First-principles data

Calculations on an O atom (bonded to 3 In and 1 Zn; 3.93 Å from the defect) at interstitial H (charge -1; as H on metal; nearest metals Zn at 1.6 Å, Ga at 1.8 Å, Ga at 2.7 Å, In at 3.1 Å and Ga at 3.3 Å) in glassy InGaZnO4 with HSE06 on r2SCAN geometries (remark: such values missed their lab check; a learned potential made the glass; usually not the lowest form at this charge) yield a ¹⁷O quadrupole coupling constant (C_Q) of -3.11 MHz.

Calculations on the reaction [C4H7O2]* + Mo(CO)6 → [C4H7O2]Mo(CO)5* + CO at a full inhibitor layer of butanoic acid (bound by nPrCOOH + OH* → C4H7O2* + H2O; 4.5 per nm²) on amorphous Al2O3 with 7.2 OH per nm² (1.11 nm² cell) with HSE06-D3(BJ)//r2SCAN+rVV10 (remark: not checked against measurements; one patch of a glass that a learned potential made; the slab has a lower form) yield a transition-state energy referenced to the reactants at infinite separation of 1.14 eV, an activation barrier relative to the adsorbed state of 1.65 eV, a final-state energy with products adsorbed, relative to reactants at infinite separation of 0.85 eV and an overall reaction energy, separated reactants to separated products of 0.94 eV.

Calculations on a Zn atom (bonded to 4 O; 3.54 Å from the defect) at an O vacancy holding one H (charge +1; as H on metal; the missing O was bonded to 1 Ga and 3 Zn; nearest metals Zn at 1.5 Å, Zn at 2.1 Å, Zn at 2.1 Å, Ga at 2.4 Å and Zn at 3.4 Å) in amorphous Ga-Zn-O with Ga:Zn = 1:5 with HSE06 on r2SCAN geometries (remark: such values missed their lab check; a learned potential made the glass) yield a C_Q (e²qQ/h) of ⁶⁷Zn of 20.5 MHz.

Calculations on the gas-phase dissociative ionization e⁻ + RuO2H2 → Ru(O)H2⁺ (rearranged) + O + 2 e⁻ with B2GP-PLYP-D3(BJ)//ωB97X-D3(BJ) (remark: not checked against measurements) yield a thermochemical threshold at 0 K of 14.11 eV.

Calculations on the gas-phase dissociation MoOCl(OiPr) → MoCl(OiPr) + O with PBE0-D3(BJ)//ωB97X-D3(BJ) (remark: not checked against measurements) yield a bond dissociation energy at 0 K of 6.53 eV.

With transition-state theory on HSE06-D3(BJ)//r2SCAN+rVV10, we obtain for the reaction O-[C4H12NSi]* + MoCp2H2 → O-MoH(C5H5)2* + [C4H12NSi]H (MoCp2H2 = bis(cyclopentadienyl)dihydridomolybdenum) at a full inhibitor layer of bis(dimethylamino)dimethylsilane (bound by SiMe2(NMe2)2 + H* → SiC4H12N* + C2H7N; 2.1 per nm²), less one molecule per cell, on non-crystalline SiO2 with 4.1 surface OH groups per square nanometer (1.45 nm² cell, gas at 10 Pa) (remark: not checked against measurements; an unconfirmed saddle; one patch of a glass that a learned potential made; the reference layer relaxed to a lower form; the slab has a lower form; with estimated vibrations) a lg(k/s⁻¹) for the reaction starting from the adsorbed state, 250 °C of -17.7.

With B2GP-PLYP-D3(BJ)//ωB97X-D3(BJ), we obtain for gaseous FeI(CO)3⁺ (quintet, cation of: tricarbonyliodoiron) (remark: a ground state's spin is unsure) an electronic energy of the triplet state with respect to the quintet state of 0.21 eV.

With HSE06 (partly with r2SCAN force constants) + T-matrix and Boltzmann transport, we obtain for the Ta_{Si} defect in diamond cubic Si (Fd-3m, #227) (neutral, 1 unpaired electron, 1e20 defects/cm³) (remark: the same calculation in r2SCAN missed its lab check; leaves out scattering by the defect's spin or reorientation; rough, as its electronic state depends on the k-points) a relative reduction in κ_ph (300 K) of 70 % and an increase in inverse thermal conductivity at 300 K of 13 m K/kW.

With ωB97M-V without VV10//ωB97X-D3(BJ), we obtain for gaseous HfCl3(acac) (name: (acetylacetonato)trichlorohafnium) (remark: not checked against measurements) a static isotropic electronic polarizability α_iso of 22.6 Å3.

With GGA-PBEsol, we obtain for Pd_5/AlN(10-10) (clean surface) (unreacted with the surface) (remark: the same calculation in r2SCAN+rVV10 missed its lab check; a larger cell may hold a lower, longer shape) an energy of the heaped or upright form less the flat-lying form of -0.03 eV.

With harmonic transition-state theory on r2SCAN+rVV10//rev-vdW-DF2, we obtain for the reaction hfac* + HI* → Hhfac* + I* on Rh(111) (Hhfac: hexafluoroacetylacetone (enol), hfac: hexafluoroacetylacetonate) (remark: the same calculation in rev-vdW-DF2 missed its lab check on barriers; a lower minimum lies just before the saddle; the slab's lower magnetic state isn't used) a lg(k_f/s⁻¹) at 200 °C, site-normalised, unit coverages of 13.0, a lg(k_f/s⁻¹) at 300 °C, site-normalised, unit coverages of 12.9 and a lg(k_f/s⁻¹) at 400 °C, site-normalised, unit coverages of 12.7.

Calculations on gaseous CrCp2 (name: bis(cyclopentadienyl)chromium) with binary-encounter-Bethe (BEB) theory on Hartree-Fock orbitals with an ωB97M-V threshold (remark: not checked against measurements; Hartree-Fock's electronic state may differ from DFT's) yield a maximum total EI cross section of 25.0 Å² and a position of the maximum in the electron ionisation cross-section of 76 eV.